Computed values

Ru(0001), with a quarter layer of O in hcp hollows (2×2), surface Ru atom (bonded to 9 Ru, and to F of the adsorbate; 1.2 Å below the adsorbate-free surface's top heavy atom) beside reacted NF3 (split into FN (on Ru) and 2 × F (on Ru)), coverage 0.99 per nm²
functional: RPBE ΔSCF on r²SCAN+rVV10 geometries
remark: its lab check passed, but had no case like this; other products may be lower
Ru 3d5/2 core-level binding energy (CLBE, Fermi-level reference, aligned to one measured peak): 280.05 eV
ΔBE(Ru 3d5/2) vs. the substrate peak: 0.05 eV